[HSE] oxygen interstitial defect in amorphous In-Ga-Zn oxide of metal composition In:Ga:Zn = 5:1:3, at a site where it rests at charge 0 as a peroxide ion, with O bonded to In at 2.15 Å, In at 2.15 Å, Ga at 2.33 Å, and O bonded to Ga at 1.91 Å, In at 2.51 Å (remark: a learned potential made the glass; not checked against measurements, and a related check on crystals missed; one site in one model): transition level above valence band (0/-2) = 1.53 eV
[r²SCAN] monoclinic HfO2 [P21/c], Hg on Hf's site, net spin 1 μB at charge -3 and 0 μB at charge -4, in a metastable form at charge -3 (remark: one charge is never the lowest (negative U); it has rearranged away from the named sites; this method missed its lab check): transition level above valence band (-3/-4) = 3.04 eV, transition level below conduction band (-3/-4) = 1.54 eV
[r2SCAN+rVV10 with spin–orbit coupling] Al on S's site in free-standing monolayer 2H-MoS2 (remark: such values missed their lab check): transition level above valence band (+1/0) = 0.19 eV, transition level below conduction band (+1/0) = 1.53 eV, transition level relative to the vacuum level (+1/0) = -5.93 eV, transition level above valence band (0/-1) = 1.32 eV, transition level below conduction band (0/-1) = 0.41 eV, transition level relative to the vacuum level (0/-1) = -4.81 eV
[HSE] Cu2O [Pn-3m], interstitial Cl (remark: a lower state may be missing; spin-orbit coupling matters here, and is left out; may be too deep; this method missed its lab check): transition level above valence band (0/-1) = 0.95 eV, transition level below conduction band (0/-1) = 1.08 eV
[HSE] 2H-tungsten diselenide [P6_3/mmc], Au dopant on a W site (Au_W) (remark: spin-orbit coupling matters here, and is left out; less sure for a partly filled d or f shell): transition level above valence band (+1/0) = 0.23 eV, transition level below conduction band (+1/0) = 1.29 eV, transition level above valence band (0/-1) = 0.88 eV, transition level below conduction band (0/-1) = 0.64 eV
[r2SCAN with HSE06 band edges + a hydrogenic model with r2SCAN's band mass] rhombohedral indium gallium zinc oxide (ZnInGaO4) [R3m], Si at an interstitial site (Si_i) (remark: a lower state may be missing; the host's gap may be too narrow): transition level above valence band (+2/+1) = 2.92 eV, transition level below conduction band (+2/+1) = 0.11 eV, transition level above valence band (+1/0) = 3.00 eV, transition level below conduction band (+1/0) = 0.03 eV
[DD-r2SCAN] beta-silicon nitride, Sn dopant on a Si site (Sn_Si), total magnetization (μB): 0 for q = 0, 1 for q = -1 (remark: one charge is never the lowest (negative U)): transition level above valence band (0/-1) = 5.80 eV, transition level below conduction band (0/-1) = 1.15 eV
[DD-r2SCAN] gallium nitride (GaN), Hg dopant on a Ga site (Hg_Ga), most favourable atomic arrangement for each defect charge (remark: not checked against measurements): transition level above valence band (+1/0) = 0.46 eV, pressure coefficient of the transition level's height above the valence band (+1/0) = -4 meV/GPa, pressure coefficient of the transition level's depth below the conduction band (+1/0) = 42 meV/GPa
[r2SCAN+rVV10] adatom of Au on free-standing monolayer WS2 (2H) under 2% biaxial compression (remark: such values missed their lab check): transition level above valence band (+1/0) = 0.15 eV, transition level below conduction band (+1/0) = 1.96 eV, transition level relative to the vacuum level (+1/0) = -5.71 eV, transition level above valence band (0/-1) = 1.86 eV, transition level below conduction band (0/-1) = 0.24 eV, transition level relative to the vacuum level (0/-1) = -4.00 eV
[r²SCAN] germanium (Ge), Ru substitutional (Ru_Ge), most favourable atomic arrangement for each defect charge (remark: one charge would lose its carrier to a band): transition level above valence band (0/-1) = 0.62 eV, pressure coefficient of the transition level's height above the valence band (0/-1) = 20 meV/GPa, pressure coefficient of the transition level's depth below the conduction band (0/-1) = 26 meV/GPa
[DD-RSH-CAM] beta-gallium oxide, Na dopant on a Ga site (Na_Ga), 4i site, CN = 6 (O), mean d = 1.99 Å (remark: a charge may not be stable; the host's gap may be too wide): transition level above valence band (+3/+2) = 1.58 eV, transition level below conduction band (+3/+2) = 4.16 eV, transition level above valence band (+2/+1) = 1.59 eV, transition level below conduction band (+2/+1) = 4.15 eV
[rev-vdW-DF2] interstitial W inside the layer in free-standing monolayer WSSe (Janus 2H) (remark: the same atoms are lower as another defect; a charge between them is left out, and may be lower; such values missed their lab check): transition level above valence band (0/-2) = 1.97 eV, transition level below conduction band (0/-2) = -0.22 eV, transition level relative to the vacuum level (0/-2) = -3.67 eV
[DD-RSH-CAM] c-boron nitride, La dopant on a B site (La_B) (remark: not converged with the cell's size; less sure for a partly filled d or f shell): transition level above valence band (+2/+1) = 0.51 eV, transition level below conduction band (+2/+1) = 6.03 eV, transition level above valence band (+1/0) = 1.17 eV, transition level below conduction band (+1/0) = 5.38 eV
[HSE] Cl on O's site in free-standing monolayer SnO (remark: the defect holds the carrier little better than the perfect sheet does; the same atoms are lower as another defect; an unsure charge correction; such values missed their lab check): transition level above valence band (-1/-2) = 3.78 eV, transition level below conduction band (-1/-2) = 0.21 eV, transition level relative to the vacuum level (-1/-2) = -2.32 eV
[r²SCAN] diamond (carbon), Li substitutional (Li_C), most favourable atomic arrangement for each defect charge (remark: the spin is unsure): transition level above valence band (+1/0) = 0.51 eV, pressure coefficient of the transition level's height above the valence band (+1/0) = 1 meV/GPa, pressure coefficient of the transition level's depth below the conduction band (+1/0) = 4 meV/GPa
[HSE] monoclinic ZrO2 [P21/c], interstitial Mn (remark: a lower state may be missing; less sure for a partly filled d or f shell; the host's gap may be too narrow; this method missed its lab check): transition level above valence band (+3/+2) = 2.32 eV, transition level below conduction band (+3/+2) = 2.95 eV, transition level above valence band (+2/+1) = 4.03 eV, transition level below conduction band (+2/+1) = 1.24 eV
[HSE] 4H-SiC [P63mc], S on C's site, on the hexagonal site of C, net spin 0 μB at charge +2 and 1 μB at charge +1: transition level above valence band (+2/+1) = 2.59 eV, transition level below conduction band (+2/+1) = 0.55 eV
[DD-RSH-CAM + a hydrogenic model with r2SCAN's band mass] zinc selenide (ZnSe), Al at an interstitial site (Al_i) (remark: a lower state may be missing; the guest may have taken a host atom's site; this method missed its lab check): transition level above valence band (+1/0) = 3.06 eV, transition level below conduction band (+1/0) = 0.02 eV
[r2SCAN with HSE06 band edges] CuAu-ordered GaAlAs2 [P-4m2], Sb on Ga's site, an ordered alloy: transition level above valence band (+2/+1) = 0.72 eV, transition level below conduction band (+2/+1) = 1.12 eV, transition level above valence band (+1/0) = 1.16 eV, transition level below conduction band (+1/0) = 0.69 eV
[DD-RSH-CAM] ferroelectric LiTaO3 [R3c], interstitial P (remark: a lower state may be missing; an unsure finite-size correction; this method missed its lab check): transition level above valence band (+5/+3) = 4.40 eV, transition level below conduction band (+5/+3) = 2.22 eV
[G0W0@r2SCAN + r2SCAN+rVV10 relaxation energies] In3AlAs4 [P-43m], B on As's site, an ordered alloy (remark: not converged with the cell's size; spin-orbit coupling matters here, and is left out; not checked against measurements): transition level above valence band (0/-1) = 0.12 eV
[r2SCAN+rVV10] Ge on Sn's site beside a vacancy of S in free-standing monolayer 1T-SnS2 (remark: such values missed their lab check): transition level above valence band (0/-1) = 2.18 eV, transition level below conduction band (0/-1) = -0.23 eV, transition level relative to the vacuum level (0/-1) = -4.93 eV, transition level above valence band (-1/-2) = 2.60 eV, transition level below conduction band (-1/-2) = -0.65 eV, transition level relative to the vacuum level (-1/-2) = -4.51 eV
[r2SCAN with HSE06 band edges] alpha-Al2O3 [R-3c], P on Al's site (remark: an unsure finite-size correction; the host's gap may be too narrow): transition level above valence band (-2/-4) = 7.32 eV, transition level below conduction band (-2/-4) = 0.79 eV
[HSE06 on r2SCAN geometries] an extra Ca atom in amorphous AlN, mean over cells' lowest sites (remark: not checked against measurements; a learned potential made the glass; a charge between them is left out, as it didn't stay on the guest): transition level above valence band (+2/0) = 2.23 eV